First-principles data

The (112̄0) surface plane of ordered AlP₀.₂As₀.₈ [No. 160] (4.0 Å film) was studied in MS2, where its electron affinity equals 3.64 eV. The (001) surface of In [I4/mmm] (13.7 Å film) was studied in DFT-PBE, where its work function equals 3.92 eV. As measured, In (I4/mmm) has a work function of 4.1 eV.